compound & system & theory & d_polar, anion average, referenced to fluorite sites [Å] \\
\hline
Sc-doped polar orthorhombic HfO₂ (Pca2₁) with Sc on 12.5% of cation sites and charge-compensating vacancies on 3.12% of O sites & (001) film, +2% biaxial strain, one Hf₂₈Sc₄O₆₂ SQS & r2SCAN+rVV10 & 0.269 \\
cation-codoped polar orthorhombic ZrO₂ containing Ba (3.12% of cation sites) and Nb (6.25% of cation sites) & 0 GPa, Zr₂₉Nb₂BaO₆₄ quasirandom supercell, single configuration & r2SCAN+rVV10 & 0.292 \\